Computed values

Compound, Symmetry, Case, Functional, Remark, Result, lab value
In2GaAlN4, #38, uniaxial strain ε = -0.5% along [100], AK13, -, lowest photon energy hν with α ≥ 10 μm⁻¹ 3.001 eV; optical reflectance for 589 nm light 18.37 %; optical constant n at 589 nm 2.475; optical extinction coefficient at a wavelength of 589 nm 0.227; optical constant n at 193 nm 2.392; optical extinction coefficient at a wavelength of 193 nm 1.086, -
YScO3, Pnma, -1% uniaxial strain along [001], evGW0@r2SCAN, -, lowest photon energy hν with α ≥ 10 μm⁻¹ 7.584 eV; optical reflectance for 589 nm light 10.22 %; optical constant n at 589 nm 1.940; optical extinction coefficient at a wavelength of 589 nm 0.000; optical constant n at 193 nm 2.288; optical extinction coefficient at a wavelength of 193 nm 0.000, -
Y2Ga4AlBN8, #38, -, HSE06, -, lowest photon energy hν with α ≥ 10 μm⁻¹ 3.768 eV; optical reflectance for 589 nm light 18.34 %; optical constant n at 589 nm 2.498; optical extinction coefficient at a wavelength of 589 nm 0.000; optical constant n at 193 nm 2.897; optical extinction coefficient at a wavelength of 193 nm 1.291, -
Ca2PN3, #64, -, HSE06, -, lowest photon energy hν with α ≥ 10 μm⁻¹ 4.672 eV; optical reflectance for 589 nm light 13.64 %; optical constant n at 589 nm 2.171; optical extinction coefficient at a wavelength of 589 nm 0.000; optical constant n at 193 nm 2.510; optical extinction coefficient at a wavelength of 193 nm 0.795, -
K2Li4SbAs, #25, -, PBEsol, -, lowest photon energy hν with α ≥ 10 μm⁻¹ 2.103 eV; optical reflectance for 589 nm light 32.38 %; optical constant n at 589 nm 3.574; optical extinction coefficient at a wavelength of 589 nm 0.471; optical constant n at 193 nm 0.831; optical extinction coefficient at a wavelength of 193 nm 1.447, -
MgZnGa2Al2O8, #44, -, PBEsol, -, lowest photon energy hν with α ≥ 10 μm⁻¹ 4.603 eV; optical reflectance for 589 nm light 10.36 %; optical constant n at 589 nm 1.949; optical extinction coefficient at a wavelength of 589 nm 0.000; optical constant n at 193 nm 2.105; optical extinction coefficient at a wavelength of 193 nm 0.350, -
lithium metavanadate, #148, -, PBEsol, -, lowest photon energy hν with α ≥ 10 μm⁻¹ 2.824 eV; optical reflectance for 589 nm light 24.77 %; optical constant n at 589 nm 2.982; optical extinction coefficient at a wavelength of 589 nm 0.000; optical constant n at 193 nm 2.713; optical extinction coefficient at a wavelength of 193 nm 2.018, -
SbGaO2Se, #99, -, r2SCAN, -, lowest photon energy hν with α ≥ 10 μm⁻¹ 2.506 eV; optical reflectance for 589 nm light 30.57 %; optical constant n at 589 nm 3.471; optical extinction coefficient at a wavelength of 589 nm 0.084; optical constant n at 193 nm 1.824; optical extinction coefficient at a wavelength of 193 nm 1.842, -
SnZnGe2O6, #146, -, N12-SX, doubtful: the result may have an error that comes from the set-up or the analysis, lowest photon energy hν with α ≥ 10 μm⁻¹ 4.526 eV, -
scandium oxide, #186, at p = 12 GPa, r2SCAN, -, lowest photon energy hν with α ≥ 10 μm⁻¹ 2.942 eV; optical reflectance for 589 nm light 17.88 %; optical constant n at 589 nm 2.465; optical extinction coefficient at a wavelength of 589 nm 0.001; optical constant n at 193 nm 2.794; optical extinction coefficient at a wavelength of 193 nm 1.115, Sc2O3 (Ia-3) at ambient pressure: refractive index 1.88 (at 550 nm)
HfSn3S6Se2, #156, -, r2SCAN+rVV10, -, lowest photon energy hν with α ≥ 10 μm⁻¹ 2.446 eV; optical reflectance for 589 nm light 29.06 %; optical constant n at 589 nm 3.330; optical extinction coefficient at a wavelength of 589 nm 0.165; optical constant n at 193 nm 2.237; optical extinction coefficient at a wavelength of 193 nm 2.471, -
Mg2ZrTiO6, #146, (11-20) in-plane biaxial strain of +2%, PBEsol, -, lowest photon energy hν with α ≥ 10 μm⁻¹ 3.744 eV; optical reflectance for 589 nm light 16.35 %; optical constant n at 589 nm 2.358; optical extinction coefficient at a wavelength of 589 nm 0.000; optical constant n at 193 nm 2.185; optical extinction coefficient at a wavelength of 193 nm 1.213, -